First-principles data

crystal & space group & functional & remark & result \\
\hline
rhombohedral Br₁₂ClLa₇ & R3̄, no. 148 & r2SCAN+rVV10 & - & Bader partial charge averaged over La sites 1.49 e; Bader partial charge averaged over Br sites -0.74 e; Bader partial charge averaged over Cl sites -1.54 e \\
triclinic C₄₀H₂₈CuN₂O₆ & P1̄, no. 2 & r2SCAN+rVV10 shifted to the HSE06 gap & - & n (λ = 589 nm, E at 38° to a) 1.65; index of refraction at 589 nm for light polarized 36° from the c-axis 2.06; RI at 589 nm (vibration direction 18° from b) 2.54 \\
ZrCoPdAl & F-43m & r²SCAN & - & Im ε_inter at ħω = 3 eV 12; Im ε_inter at ħω = 5 eV 12 \\
MnAg2Au6 & C2/m & r²SCAN & - & elastic modulus c11 175 GPa; elastic modulus c12 122 GPa; elastic modulus c13 110 GPa; elastic modulus c22 159 GPa; elastic modulus c23 127 GPa; elastic modulus c33 168 GPa \\
monoclinic Cl₁₂Cs₄CuSb₂ & C2/m, no. 12 & r2SCAN+rVV10 & - & E_hull 0.0 meV atom⁻¹; atomization energy per atom 3.17 eV atom⁻¹; ρ 3.72 g/cc; E_form (SOC) -1.662 eV atom⁻¹ \\
trigonal barium manganese tantalate & P3̄m1, no. 164 & HSE & - & highest Mn on-site moment magnitude within atom-centered spheres 4.26 μ_B \\
tetragonal CoScTi & P4/nmm, no. 129 & r²SCAN & - & Sc 3d PDOS per atom integrated over occupied states 1.8; occupied Sc 3d band center relative to the Fermi level -1.38 eV; Ti 3d PDOS per atom integrated over occupied states 3.0; occupied Ti 3d band center relative to the Fermi level -1.70 eV; Co 3d PDOS per atom integrated over occupied states 8.0; occupied Co 3d band center relative to the Fermi level -1.77 eV \\
monoclinic Ag₃Au₄Mg₂ & C2/m, no. 12 & r²SCAN & - & CIELAB lightness L* 91; colour parameter a* 2; colour coordinate b* 10; CIELAB chroma C* 10 \\
rhombohedral LaNa₄Np₃Se₈ & R3̄m, no. 166 & r2SCAN+rVV10 & - & m*_DOS (electrons) 0.55 m_e; N_C (300 K) 1e+19 per cm³; energy offset of the next same-spin conduction band 0.00 eV; energy distance to the bottom of the conduction band of opposite spin 0.44 eV; hole mass 1.4 m_e; effective hole mass for density of states calculations 2.2 m_e \\
La3Co2Si2N3 & I4/mmm & r²SCAN & metallic, and in good metals electrons carry most of the heat & B/G 1.86; P-wave velocity V_P 6.25 km s⁻¹; S-wave velocity V_S 3.50 km s⁻¹; average sound velocity 3.89 km s⁻¹; Debye temperature θ_D 462 K; minimum lattice thermal conductivity 1.2 W/m-K \\
monoclinic Ag₂Ba₈Rh₃ & C2/m, no. 12 & r²SCAN & - & formation energy -0.2 eV atom⁻¹ \\
PdPt5Ag2 & I4/mmm & r²SCAN & metallic, and in good metals electrons carry most of the heat & B/G 3.57; P-wave velocity V_P 4.00 km s⁻¹; S-wave velocity V_S 1.81 km s⁻¹; average sound velocity 2.04 km s⁻¹; Debye temperature θ_D 242 K; minimum lattice thermal conductivity 0.68 W/m-K \\
hexagonal Al₂CuGd₃Mg₃ & P6̄2m, no. 189 & r²SCAN & - & Gd 5d PDOS per atom integrated over occupied states 2.4; occupied Gd 5d band center relative to the Fermi level -1.42 eV; Gd 4f PDOS per atom integrated over occupied states 7.0; occupied Gd 4f band center relative to the Fermi level -5.31 eV; Cu 3d PDOS per atom integrated over occupied states 9.8; occupied Cu 3d band center relative to the Fermi level -2.95 eV \\
orthorhombic Cu₂LaMg₄ & Cmmm, no. 65 & r²SCAN & - & volume-normalised absorption cross-section of a small spherical particle in water over 400–700 nm 20 μm²/μm³; volume-normalised absorption cross-section of a small spherical particle in water over 700–1350 nm 3.7 μm²/μm³ \\
Mg5IrAg4 & P4/mmm & r²SCAN & - & B_0 81 GPa \\
rhombohedral Cl₆PaSn & R3̄, no. 148 & r2SCAN+rVV10 shifted to the HSE06 gap & - & n_o(589 nm) 1.92; refractive index n in the crystallographic c direction at λ = 589 nm 1.93 \\
tetragonal Ba₂Cu₂CmNbO₈ & P4/mmm, no. 123 & r2SCAN+U & - & volume 13 Å³/atom \\
tetragonal Ba₅In₂Sb & I4/mcm, no. 140 & r²SCAN & - & closest In–In contact distance 2.91 Å; nearest-neighbour Ba–In distance 3.64 Å; nearest-neighbour Ba–Sb distance 3.80 Å \\
monoclinic Cd₃Na₂O₄ & C2/m, no. 12 & r2SCAN shifted to the HSE06 gap & - & static refractive index n(0) 2.07; ε_∞ 4.28; optical constant n at 589 nm 2.28; zero-frequency electronic birefringence Δn(0) 0.144; optical birefringence at 589 nm 0.138; absorption threshold for vertical transitions at α = 1 μm⁻¹ 2.16 eV \\
orthorhombic PdPtTa₂ & Cmmm, no. 65 & r²SCAN & - & elastic modulus c44 141 GPa; elastic modulus c55 33.6 GPa; elastic modulus c66 140 GPa \\
triclinic CrN₃Sr₂ & P1̄, no. 2 & r²SCAN & - & m*_DOS (electrons) 3.0 m_e; N_C (300 K) 1.3e+20 per cm³; CB1–CB2 separation 0.57 eV; hole mass 4.1 m_e; effective hole mass for density of states calculations 7.6 m_e; N_v at 300 K 5.3e+20 per cm³ \\
tetragonal ordered Ta₀.₂Nb₀.₈Ir & P4/mmm, no. 123 & r²SCAN & - & Im ε_inter at ħω = 0.5 eV 38; Im ε_inter at ħω = 0.75 eV 24; Im ε_inter at ħω = 1 eV 14; Im ε_inter at ħω = 1.25 eV 6.8; Im ε_inter at ħω = 1.5 eV 6.1; Im ε_inter at ħω = 2 eV 23 \\
monoclinic Na₂Pb₃S₆Zr & C2/m, no. 12 & r²SCAN & - & electron mass in a direction 16° away from the perpendicular to the b–c plane 0.87 m_e; electron effective mass at 16° from the c axis 1.2 m_e; electron effective mass along b 1.3 m_e \\
monoclinic Ca₃Cs₂O₁₆S₄ & P2₁/c, no. 14 & r²SCAN & - & E(VB) − E(VB−1) 0.00 eV \\